Calculated properties

Within GGA-PBEsol, NiFe3 (space group Pmmm) (remark: doubtful) is found to have a density of states N(E) averaged over approximately E_F ± 0.2 eV of 1.298 states/eV per atom, a mean magnitude of the group velocity on the Fermi surface of 2.468 10⁵ m/s, a spin polarization ratio near the Fermi energy of 5.65 % and a largest local spin magnetic moment μ_spin of 1.754 Bohr magnetons.